DFT results

According to DFT-PBE, ordered Hf0.5Ti0.5O2(001) in #14 (7.8 Å film) has a mean nearest-neighbor separation of 1.925 Å, a height difference between the highest and lowest nuclei in the film of 6.663 Å and a smallest interatomic separation of 1.811 Å.

At the DFT-r2SCAN level, Ti5CN4(010) in #71 (6.4 Å film) shows a WF of 3.03 eV.

At the DFT-PBEsol level, a neutral Si-on-Pt antisite (next to 6 Si and 4 Ti) in TiPtSi2 in #6 (32-atom cell) shows an average outward breathing displacement of the defect's nearest neighbours of 0.004 Å and a greatest distance moved by any host atom of 0.253 Å.

At the HSE03 level, ordered Zr0.5Ti0.5O2(100) in #31 (3.9 Å film) shows an EA of 2.85 eV.

At the DFT-PBE level, ordered Mg0.5Zn0.5(001) in #12 (18.4 Å film) shows a WF of 3.70 eV.

According to DFT (LDA), a neutral Na-on-As antisite in NaZnAs in #129 (under +2.25% of biaxial strain in the (001) plane, 24-atom cell, from the pure elements) (remark: doubtful: it includes the strain energy of another functional's geometry) has a formation enthalpy of 2.48 eV.

According to DFT-PBEsol, Pt7PdGeSi7 in Pm has a unit-cell edge length a of 5.601 Å, a b of 3.593 Å and a lattice parameter c of 11.94 Å.

According to DFT-PBEsol, palladium(111) in #225 (13.4 Å film) has a mean nearest-neighbor separation of 2.739 Å, a height difference between the highest and lowest nuclei in the film of 11.21 Å and a smallest interatomic separation of 2.738 Å.

According to DFT (LDA), a Bi dopant on a Sn site in ordered Si0.5Ge0.375Sn0.125 in #160 (1 in 4) has a substitution energy of 1.06 eV.

According to DFT-PBE, half-Heusler ScNiSb(110) (4.3 Å film) (remark: doubtful: it includes the strain energy of another functional's geometry) has a surface energy γ of 1.27 J/m2.

According to DFT-PBEsol, a B dopant on a C site (site 2 of 2) in Ta2NbC3 in #12 (1 in 15) has a unit-cell edge length a of 5.448 Å, a b of 9.448 Å, a lattice parameter c of 3.146 Å, a mean dopant-site bond length (CN = 6) of 2.245 Å and a per-atom volume change ΔV/V0 of 0.538 %.

At the PBE0 level, Li2TaVO6 in R3 shows a calculated band gap of 4.52 eV.